DFT results

- transition state of the gas-phase reaction Ru(C6H6) + Si(NH2)4 → RuH(NHSi(NH2)3)(C6H6), triplet path; second reactant: a molecular model of an amino group; surface modeled: silicon nitride: ωB97X-D3(BJ) (remark: another of the model's groups binds in the highest saddle, which may lie too low) magnitude of the imaginary frequency 1204 cm-1, total Hirshfeld charge on the first reactant's atoms 0.12 e, net spin population on the first reactant's atoms 1.60
- the gas-phase dissociative electron attachment e⁻ + InH(OMe)2 → In(OMe)2 + H⁻: ωB97M-V//ωB97X-D3(BJ) (remark: not checked against measurements) thermochemical threshold energy at 0 K 2.16 eV
- amorphous indium gallium zinc oxide with an atomic ratio of In:Ga:Zn = 1:1:4, O atom (bonded to 1 In, 1 Ga and 2 Zn; 2.97 Å from the defect) at an O vacancy holding one H (charge +1; as H on metal; the missing O was bonded to 1 In and 2 Zn; nearest metals Zn at 1.8 Å, In at 2.0 Å, Zn at 3.0 Å, Zn at 3.1 Å and Ga at 3.1 Å): DFT (r2SCAN) (remark: such values missed their lab check; a learned potential made the glass; the sign means little, as η is near 1) quadrupole coupling C_Q of ¹⁷O -1.70 MHz, field-gradient asymmetry η 0.99
- (001)-(2×1) surface of Si, clean away from the reaction site, reaction CH3* + H* → CH4(g) (recombinative desorption) at facing atoms of two dimer rows (Si-CH3 and Si-H), 2.36 nm² slab cell: r²SCAN+rVV10 (remark: a bare dimer is flat rather than buckled in some state) zero-point correction to the activation barrier -0.09 eV